Relaxed structures from a DFT study of the aqueous cleavage of the Sn-O bond of Sn(OH)2F-OSn(OH)3 (a cluster model of SnO2) by HCl; 3 further explicit waters, its parts already together

They can include metastable forms and fragments. Learned potentials proposed many of the starting structures.

The reactants' complex (1 Cl, 1 F, 12 H, 9 O and 2 Sn atoms, singlet), relaxed in B3LYP-D4 in a continuum of water:
25
pbc="F F F"
O 1.19 -1.557 -0.756
Sn 0.643 -0.752 1.175
O 2.052 -1.992 1.849
O -0.901 -2.331 1.157
O -0.776 0.311 0.09
Sn -0.721 1.459 -1.71
O 0.648 2.542 -0.714
O 0.063 -0.168 -2.592
F -0.609 2.633 -3.328
Cl -3.523 -0.861 0.474
O 0.093 -0.022 2.959
O 2.014 0.876 0.716
O -2.694 1.639 -1.663
H 2.146 -1.677 -0.89
H 2.139 -1.914 2.813
H -0.95 -2.86 1.973
H 2.431 1.274 1.5
H 1.583 1.63 0.181
H -0.609 0.642 2.865
H 1.099 3.187 -1.284
H 0.493 0.018 -3.444
H 0.819 -1.05 -1.563
H -1.704 -0.008 0.284
H -1.827 -1.999 0.973
H -3.097 0.979 -1.063

The products' complex (1 Cl, 1 F, 12 H, 9 O and 2 Sn atoms, singlet), relaxed in B3LYP-D4 in a continuum of water:
25
pbc="F F F"
O -0.653 -2.018 -0.559
Sn -1.363 -0.419 -1.874
O -2.065 0.292 -0.125
O -2.128 0.982 -3.116
O -2.223 -1.942 -2.822
Sn 1.563 0.213 1.986
O 1.396 -1.457 0.837
O 1.432 2.064 2.769
F 3.569 0.234 1.84
Cl 1.565 -1.004 4.095
O 0.597 0.027 -2.076
O -0.626 0.279 2.002
O 1.508 1.207 0.042
H 0.171 -1.792 0.019
H -2.509 1.148 -0.241
H -1.848 1.875 -2.858
H 1.679 -2.251 1.319
H 2.25 2.292 3.24
H -1.157 0.298 1.127
H 1.157 0.727 -0.784
H 0.738 0.632 -2.823
H -0.979 0.994 2.558
H 1.105 2.091 0.056
H -2.721 -1.621 -3.592
H -0.458 -2.851 -1.019

An intermediate (1 Cl, 1 F, 12 H, 9 O and 2 Sn atoms, singlet), relaxed in B3LYP-D4 in a continuum of water:
25
pbc="F F F"
O 0.003 -1.211 2.833
Sn 1.026 -0.521 1.242
O 2.795 -1.199 1.927
O 1.238 1.442 2.315
O -0.78 0.276 0.435
Sn -1.655 0.413 -1.511
O 0.356 0.948 -2.223
O -1.038 -1.529 -1.731
F -2.212 0.48 -3.449
Cl -3.86 -0.224 -0.693
O 1.946 0.431 -0.306
O 0.662 -2.239 -0.025
O -1.901 2.4 -1.227
H -0.953 -1.112 2.698
H 2.675 -1.733 2.729
H 1.325 2.221 1.737
H 0.436 1.885 -2.467
H -0.041 -2.02 -0.767
H 2.802 0.029 -0.522
H 1.067 0.764 -1.502
H -0.771 -1.716 -2.645
H 0.347 -3.026 0.451
H -1.161 0.949 1.024
H 0.534 1.652 2.955
H -2.839 2.641 -1.276

A reactant or product on its own (1 Cl, 1 F, 2 H, 2 O and 1 Sn atoms, singlet), relaxed in B3LYP-D4 in a continuum of water:
7
pbc="F F F"
O 0.281 -1.803 -0.392
Sn -0.054 0.053 0.14
O 0.717 1.145 -1.293
F 0.934 0.41 1.795
Cl -2.264 0.545 0.703
H -0.1 -2.436 0.244
H 0.486 2.087 -1.196
